Calculated properties

According to r2SCAN meta-GGA, monoclinic (P21/c) Hf0.5Zr0.5O2 with Ta on 12.5% of the cation sites and N on 6.25% of the anion sites (stress-free, one quasi-random Hf14Zr14Ta4O60N4 cell) (remark: not checked against measurements) has a shortest edge of the pseudocubic cell of 5.117 Å, a middle edge of the pseudocubic cell of 5.175 Å and a longest edge of the pseudocubic cell of 5.309 Å.

At the DFT (PBEsol) level, P42/nmc-phase HfO2 with 3.12% Sr cation substitution, charge-compensated by vacancies on 1.56% of O sites, plus uncompensated vacancies on another 3.12% of O sites (no applied stress, one SQS realization with cell contents Hf31SrO61) (remark: not checked against measurements; the tetragonal cell is distorted, and is tetragonal only on average) shows a shortest edge of the pseudocubic cell of 5.071 Å, a middle edge of the pseudocubic cell of 5.079 Å and a longest edge of the pseudocubic cell of 5.135 Å.

At the HSE06 hybrid DFT level, t-phase ZrO2 (space group P42/nmc) with 3.12 cation% Ga and 3.12 cation% V (no applied stress, one SQS realization with cell contents Zr30GaVO64) (remark: not checked against measurements) shows a shortest edge of the pseudocubic cell of 5.067 Å, a middle edge of the pseudocubic cell of 5.072 Å and a longest edge of the pseudocubic cell of 5.206 Å.

According to r2SCAN+rVV10, polar orthorhombic (Pca21) Hf0.5Zr0.5O2 with uncompensated vacancies on 1.56% of the O sites (clamped to the polar phase's (111) plane at -2% biaxial strain, in its own lowest orientation, one quasi-random Hf16Zr16O63 cell) (remark: not checked against measurements) has a shortest edge of the pseudocubic cell of 5.012 Å, a middle edge of the pseudocubic cell of 5.018 Å and a longest edge of the pseudocubic cell of 5.202 Å.

At the r2SCAN+rVV10 level, t-phase ZrO2 (space group P42/nmc) with 3.12 cation% Ge and 3.12 cation% Ce (no applied stress, one SQS realization with cell contents Zr30GeCeO64) (remark: not checked against measurements) shows a shortest edge of the pseudocubic cell of 5.087 Å, a middle edge of the pseudocubic cell of 5.091 Å and a longest edge of the pseudocubic cell of 5.202 Å.

According to DFT-LDA, antipolar orthorhombic (Pbca) Hf0.5Zr0.5O2 with Er on 6.25% of the cation sites and compensating vacancies on 1.56% of the O sites (clamped to the polar phase's (001) plane at 0% biaxial strain, in its own lowest orientation, one quasi-random Hf15Zr15Er2O63 cell) (remark: not checked against measurements) has a shortest edge of the pseudocubic cell of 5.011 Å, a middle edge of the pseudocubic cell of 5.031 Å and a longest edge of the pseudocubic cell of 5.206 Å.

According to r2SCAN meta-GGA, Tb-doped tetragonal (P42/nmc) ZrO2 with Tb on 12.5% of cation sites and compensating vacancies on 3.12% of O sites (no applied stress, one SQS realization with cell contents Zr28Tb4O62) (remark: not checked against measurements) has a shortest edge of the pseudocubic cell of 5.147 Å, a middle edge of the pseudocubic cell of 5.149 Å and a longest edge of the pseudocubic cell of 5.181 Å.

At the DFT-LDA level, vacancy-compensated Na-doped Hf0.5Zr0.5O2 in the antipolar Pbca structure, 6.25% Na on cation sites, 4.69% V_O on O sites (no applied stress, one SQS realization with cell contents Hf15Zr15Na2O61) (remark: not checked against measurements) shows a shortest edge of the pseudocubic cell of 4.964 Å, a middle edge of the pseudocubic cell of 5.065 Å and a longest edge of the pseudocubic cell of 5.184 Å.

At the r2SCAN meta-GGA level, Y/W co-doped orthorhombic Pbcn HfO2 with 12.5% Y and 6.25% W on the cation sites (no applied stress, one SQS realization with cell contents Hf26Y4W2O64) (remark: not checked against measurements) shows a shortest edge of the pseudocubic cell of 4.944 Å, a middle edge of the pseudocubic cell of 5.242 Å and a longest edge of the pseudocubic cell of 5.766 Å.

According to DFT (PBEsol), (Y, Cl)-codoped Pbcn ZrO2 with 6.25% of the cations replaced by Y and 3.12% of the anions by Cl (no applied stress, one SQS realization with cell contents Zr30Y2O62Cl2) (remark: not checked against measurements) has a shortest edge of the pseudocubic cell of 5.044 Å, a middle edge of the pseudocubic cell of 5.235 Å and a longest edge of the pseudocubic cell of 5.685 Å.

At the DFT (PBEsol) level, Ca-doped tetragonal (P42/nmc) Hf0.75Zr0.25O2 with Ca on 6.25% of cation sites and compensating vacancies on 3.12% of O sites (no applied stress, one SQS realization with cell contents Hf23Zr7Ca2O62) (remark: not checked against measurements; the tetragonal cell is distorted, and is tetragonal only on average) shows a shortest edge of the pseudocubic cell of 5.091 Å, a middle edge of the pseudocubic cell of 5.092 Å and a longest edge of the pseudocubic cell of 5.131 Å.

At the DFT (PBEsol) level, Gd-doped tetragonal (P42/nmc) Hf0.75Zr0.25O2 with Gd on 6.25% of cation sites and compensating vacancies on 1.56% of O sites (no applied stress, one SQS realization with cell contents Hf23Zr7Gd2O63) (remark: not checked against measurements) shows a shortest edge of the pseudocubic cell of 5.070 Å, a middle edge of the pseudocubic cell of 5.086 Å and a longest edge of the pseudocubic cell of 5.152 Å.